First-principles data

beta-thorium disilicide, (21-30)-oriented surface; r2SCAN meta-GGA; surface formation energy 0.98 J m-2
NiIr2O6 in P42/mnm, #136; DFT-LDA; maximum atomic magnetic moment μ_max 0.75 μB; magnetisation μ0M 0.00 T; magnitude of the spin polarisation of the Fermi-level density of states 0.00 %; magnetic energy difference ΔE = E_other − EFM (lowest-energy other order) -19 meV per magnetic atom